Computed values

At the r2SCAN+rVV10 level, a V_O–H complex near the a-SiO2/1L-MoS2 interface (1.8 Å into the a-SiO2 from interface 1) (remark: one site in one model; one charge is only metastable; the passivant doesn't stay bonded at the defect; includes a wider rearrangement of the stack; the same calculation in HSE06 missed its lab check) shows an Et − EV (+2/+1, ML MoS2) of -2.30 eV. According to HISS, an O vacancy near the interface between amorphous Al2O3 and monolayer MoS2, Al2O3 on top (6.3 Å from interface 2 in a-Al2O3, coordinated by 3 Al) (remark: one site in one model; one charge is only metastable; includes a wider rearrangement of the stack; not converged with the cell's size; a lower structure may be missing; the same calculation in HSE06 missed its lab check) has an Et − EV (+2/0, ML MoS2) of 3.59 eV. According to r2SCAN+rVV10, a V_O–H complex near the a-HfO2/1L-MoS2 interface (1.1 Å into the a-HfO2 from interface 1) (remark: one site in one model; one charge is only metastable; the passivant doesn't stay bonded at the defect; includes a wider rearrangement of the stack; a broken-symmetry spin state; the same calculation in HSE06 missed its lab check) has an Et − EV (+1/0, ML MoS2) of 2.79 eV.